First-principles data

Task: estimate the PBEsol on r2SCAN geometries result for Zn on Mo's site in amorphous Mo2C (mean over sites) (remark: not checked against measurements; a learned potential made the glass; some hops end in hardly any well; only 2 sites gave a value; sites were chosen for an easy hop of the host's atom).
Answer: migration barrier into a neighboring Mo vacancy 0.30 eV and activation energy of the vacancy hop relative to that of Mo itself (difference in barriers minus vacancy binding) -1.23 eV

Task: estimate the RPBE on r2SCAN geometries result for Si substituted at the Mo position in non-crystalline Mo2C (mean across local environments, one per site) (remark: not checked against measurements; a learned potential made the glass; sites were chosen for an easy hop of the host's atom).
Answer: migration barrier into a neighboring Mo vacancy 0.69 eV